Calculated properties

## diamond cubic Si (Fd-3m), interstitial vanadium (V, which isn't a vacancy), charge +1, spin 2, about D2d symmetry, nucleus: Si with 4 Si at 2.35 to 2.42 Å and 1 V at 2.75 Å, 2.75 Å from the atom with the most spin, mean of 2 alike
DD-PBE0 on HSE06 geometries results
remark: the ground state is unsure
local spin population from Voronoi analysis: 0.081 electrons